scission of surface-bound CCCHO into surface-bound HCO and C2 on Mo(111); harmonic transition-state theory on r2SCAN+rVV10//rev-vdW-DF2 (remark: the same calculation in rev-vdW-DF2 missed its lab check on barriers); log10 k$_f$(200 °C) in s⁻¹ 9.6; log10 k$_f$(300 °C) in s⁻¹ 10.3; log10 k$_f$(400 °C) in s⁻¹ 10.7; log10 of the reverse rate constant in s⁻¹ at 300 °C, per site at unit coverages 9.5
surface reaction Ru(cyclo[CCHCHCHCHCH])_ads → Ru_ads + cyclo[CCHCHCHCHCH]_ads on Ru(10$\bar{1}$1); harmonic transition-state theory on r2SCAN+rVV10//rev-vdW-DF2 (remark: the same calculation in rev-vdW-DF2 missed its lab check on barriers); log10 k$_f$(200 °C) in s⁻¹ 7.7; log10 k$_f$(300 °C) in s⁻¹ 8.7; log10 k$_f$(400 °C) in s⁻¹ 9.4; log10 of the reverse rate constant in s⁻¹ at 300 °C, per site at unit coverages 7.0
B2_ad → 2 B_ad on Rh(211); harmonic transition-state theory on optB88-vdW//rev-vdW-DF2 (remark: the same calculation in rev-vdW-DF2 missed its lab check on barriers); log10 k$_f$(200 °C) in s⁻¹ 8.5; log10 k$_f$(300 °C) in s⁻¹ 9.3; log10 k$_f$(400 °C) in s⁻¹ 9.9; log10 of the reverse rate constant in s⁻¹ at 300 °C, per site at unit coverages 0.0
the reaction CH2CHCH(CH2)O* + O* → CH2CH(O)CHCH* + OH* on Ir(111); harmonic transition-state theory on r2SCAN+rVV10//rev-vdW-DF2 (remark: the same calculation in rev-vdW-DF2 missed its lab check on barriers); lg(k$_f$/s⁻¹) at 200 °C, site-normalised, unit coverages -1.1; lg(k$_f$/s⁻¹) at 300 °C, site-normalised, unit coverages 1.4; lg(k$_f$/s⁻¹) at 400 °C, site-normalised, unit coverages 3.2; log10 of the reverse rate constant in s⁻¹ at 300 °C, per site at unit coverages 2.8
reaction MoH(Cp)* → MoH* + (Cp)* on Mo/N-terminated β-Mo2N(001); harmonic transition-state theory on RPBE//rev-vdW-DF2 (remark: only an estimate, as no saddle converged); log10 k$_f$(200 °C) in s⁻¹ -7.7; log10 k$_f$(300 °C) in s⁻¹ -4.1; log10 k$_f$(400 °C) in s⁻¹ -1.6; log10 of the reverse rate constant in s⁻¹ at 300 °C, per site at unit coverages 8.0